First-principles data

A nanosheet of In2Sb2S3Te2Se was studied in AM05, where its computed smallest direct gap equals 1.348 eV.
ordered NaBr0.75Cl0.25 (#221) (under biaxial strain of +1% in the (001) plane) was studied in optB88-vdW, where its computed band gap equals 4.5 eV.
CeLaCu4 (F-43m) was studied in PET-OMat-S (machine-learned potential), where its longitudinal speed of sound in a polycrystal equals 3.443 km/s, its transverse speed of sound in a polycrystal equals 1.444 km/s and its elastic Debye temperature equals 186.0 K.
AlB2N3 (#156) (at p = 1 GPa) was studied in rev-vdW-DF2, where its lattice constant a equals 2.642 Å, its lattice constant c equals 16.28 Å, its density equals 3.058 g/cm³, its mean distance to the nearest neighbour equals 1.619 Å, its shortest distance from N to its first shell of neighbours equals 1.525 Å and its longest distance from N to its first shell of neighbours equals 1.857 Å.
calcite CaCO3 (under biaxial strain of -0.8% in the (0001) plane) was studied in r²SCAN, where its hole mass (harmonic mean over directions) equals 2.623 m_e, its energy relative to the unstrained cell equals 0.794 meV/atom and its mean in-plane stress, positive in tension equals -1.136 GPa.
MoSiC2 (#115) was studied in MACE-MPA-0 (machine-learned potential), where its bulk modulus equals 154 GPa.
Within PBE+D3(BJ), MoWV2S8 (#25) (under biaxial strain of -3% in the (010) plane) is found to have an energy relative to the unstrained cell of 26.14 meV/atom and a mean in-plane stress, positive in tension of -8.728 GPa.
Sn3Si4Ge7 (#160) (under biaxial strain of +0.8% in the (0001) plane) was studied in PET-MAD-S 1.6 (machine-learned potential), where its volume equals 25 Å³ per atom.
Within r²SCAN, Si3Ge2Sn (#44) is found to have a lattice constant a of 4.013 Å, a lattice constant b of 4.031 Å, a lattice constant c of 17.15 Å, a density of 4.168 g/cm³, a mean distance to the nearest neighbour of 2.435 Å and a shortest distance from Sn to its first shell of neighbours of 2.554 Å.
Within GLLB-SC, B-Ta2O5 is found to have a computed band gap of 5.6 eV. In experiments on Ta2O5 (phase not stated), the band gap is 4.0 eV.
Ni2PtMn3Sb3 (#156) was studied in GGA-PBE, where its net magnetic moment equals 1.3 μB per atom.
Within GGA-PBEsol, a nanosheet of CrTe2 (uniaxially strained by +1.6% along a shortest lattice vector, transverse dimensions unchanged) is found to have a mean distance to the nearest neighbour of 2.657 Å, a height between the outermost atoms of 3.267 Å, a shortest distance from Te to its first shell of neighbours of 2.657 Å and a longest distance from Te to its first shell of neighbours of 2.666 Å.